SrCrF₄ (I4/mcm), spins ferromagnetic / PBEsol+U / largest local magnetic moment (spin contribution) 3.778 μB
PbFCl-type gadolinium oxide chloride, -1.5% uniaxial strain along [001] / GAM / largest local magnetic moment (spin contribution) 6.741 μB / E(ε) − E(0) 0.704 meV per atom / uniaxial tensile stress (negative in compression) -0.570 GPa